ordered Mg₀.₂Cd₀.₄Hg₀.₄Te [I-4m2, No. 119], under uniaxial strain of +2% in the [001] direction; r²SCANh; theoretical band gap: 1.0 eV
Ga₄BAs₃Sb₂ [Cm, No. 8]; mBJ; theoretical band gap: 0.9 eV
GaAlP2 [P3m1], +1% biaxial strain in the (0001) plane; PBEsol; lattice constant a: 3.884 Å; lattice constant c: 6.305 Å; density: 3.198 g/cm³; mean distance to the nearest neighbour: 2.371 Å; shortest distance from Ga to its first shell of neighbours: 2.368 Å; longest distance from Ga to its first shell of neighbours: 2.376 Å
In₂SbSe [R-3m, No. 166]; PET-OMat-S (machine-learned potential); shear modulus (Hill average): 14.40 GPa; Young's modulus (Hill average): 39.31 GPa; elastic constant C11: 64.69 GPa; elastic constant C12: 37.00 GPa; elastic constant C13: 42.02 GPa; elastic constant C33: 64.00 GPa